{"compound": "Mn₂S₄Ti (010)", "space_group": "C2/m, no. 12", "system": "8.2 Å film", "method": "r²SCAN", "remark": "doubtful", "WF [eV]": 5.07}
{"compound": "Mo₃S₅Se₃Ti", "space_group": "Cm, no. 8", "system": "neutral vacancy on the S sublattice (site 4 of 5), 24-atom cell", "method": "LDA", "electronic DOS in a window of about ±0.4 eV centered on the Fermi energy [states/eV per atom]": 0.401}
{"compound": "WMoSiGe3", "space_group": "Cm", "system": "(010) surface, 4.9 Å film", "method": "PBEsol", "WF [eV]": 4.74}
{"compound": "O₅Sr₃Ti", "space_group": "I4/mcm, no. 140", "method": "BEEF-vdW", "calculated largest spacing between adjacent energy levels near the Fermi level [eV]": 3.126, "calculated E_gap (HOMO-LUMO) [eV]": 3.126}
{"compound": "AgFrS (010)", "space_group": "Cmcm, no. 63", "system": "13.7 Å film", "method": "HSE12", "IP [eV]": 4.31}
{"compound": "In4P2AsSb", "space_group": "Pmm2", "system": "O substituting for P (site 3 of 3), 1 in 8", "method": "vdW-DF2", "remark": "doubtful", "M_tot per cell [μB]": 0.001, "highest spin moment of any atom [μB]": 0.000}
{"compound": "Al₄MnPt₃Y₂", "space_group": "C222, no. 21", "method": "r²SCAN", "a-axis length [Å]": 5.856, "b lattice parameter [Å]": 5.860, "lattice constant c [Å]": 10.71}
{"compound": "CaF₆Mn (100)", "space_group": "C2/m, no. 12", "system": "11.7 Å film", "method": "vdW-DF-cx", "total magnetic moment per atom [Bohr magnetons per atom]": 0.38}
{"compound": "silver iron sulfide (AgFeS₂)", "space_group": "I-42d, no. 122", "system": "neutral S on the Ag site, 40-atom cell, from the pure elements", "method": "r²SCAN", "E_form [eV]": 1.71}
{"compound": "Au₅Co", "space_group": "P4/mmm, no. 123", "method": "r²SCAN", "remark": "without LO-TO splitting", "top zone-centre optical mode [cm⁻¹]": 207}
{"compound": "Ru₃Si₂W (110)", "space_group": "P4/mmm, no. 123", "system": "8.1 Å film", "method": "LDA", "calculated bandgap [eV]": 0.00}
{"compound": "NaRbSe (100)", "space_group": "P4/nmm, no. 129", "system": "7.2 Å film", "method": "PBEsol+D3(BJ)", "CBM depth below vacuum [eV]": 2.29}